First-principles data

W6NiZn in Pm-3, on the lattice of Ta6NiZn by DFT (PBE) -> calculated band gap 0.0 eV
ZnSc2S2Se2 in Cmm2, on the lattice of ZnAl2S2Se2 by DFT-LDA (remark: without LO-TO splitting) -> highest zone-center phonon 392 cm-1
ordered Ta0.5Nb0.5C in P4/mmm by DFT-LDA -> density of states within about 0.4 eV of the Fermi level 0.335 states/eV per atom
AlBNSb in Pmm2 by DFT (PBEsol) -> density 5.021 g/cm³, mean distance to the nearest neighbour 1.886 Å, lattice constant a 2.762 Å, lattice constant b 3.791 Å, lattice constant c 5.481 Å, mean distance from the Sb site to its 2 nearest neighbours 2.409 Å
double perovskite Ba2CoWO6, -0.75% biaxial strain in the (001) plane by DFT (PBEsol) -> density 7.941 g/cm³, mean distance to the nearest neighbour 2.122 Å, shortest distance from Ba to its first shell of neighbours 2.816 Å, longest distance from Ba to its first shell of neighbours 2.839 Å, strain normal to the (001) plane 0.938 %
naquite (FeSi), +2% biaxial strain in the (111) plane by TPSS -> energy relative to the unstrained cell 13.42 meV/atom, mean in-plane stress, positive in tension 9.775 GPa
InAlO3 in R3c, +1% uniaxial strain along [1-100] by DFT (PBEsol) -> calculated band gap 2.4 eV
AlMoN2 in R-3m by DFT (PBEsol) -> lattice constant a 2.833 Å, lattice constant c 15.52 Å, density 6.970 g/cm³, mean distance to the nearest neighbour 2.041 Å
SrPbRu2O6 in Amm2, +2.4% biaxial strain in the (001) plane by DFT (PBE) -> density of states within about 0.2 eV of the Fermi level 0.532 states/eV per atom
BaRuO2S in P4/mmm by DFT (r2SCAN) (remark: doubtful) -> largest spin moment on one atom 1.734 μB
Co3Pt2Si10 in C2/m by MACE-MPA-0 (machine-learned potential) -> bulk modulus 170 GPa
TiVO4 in Pnc2, -3% uniaxial strain along [001], other dimensions held by DFT (r2SCAN) -> density of states within about 0.4 eV of the Fermi level 0.265 states/eV per atom, spin polarisation near the Fermi level 99.71 %, largest spin moment on one atom 1.015 μB, energy relative to the unstrained cell 11.50 meV/atom, uniaxial stress, positive in tension -11.92 GPa
LuLaTa2O8 in P2 by DFT (r2SCAN) -> calculated smallest direct gap 4.611 eV
WRu2 in P-3m1 by DFT (r2SCAN) -> lowest optical phonon at the zone centre (negative if imaginary) -86.74 cm⁻¹
PtFeNi2 in Pmmm by DFT (PBE) (remark: not the ground state) -> density of states within about 0.4 eV of the Fermi level 1.302 states/eV per atom, largest spin moment on one atom 3.030 μB
Zr2TaTiSi4 in Pm, +1% uniaxial strain along [100] by PET-OMat-S (machine-learned potential) -> volume 16 Å³/atom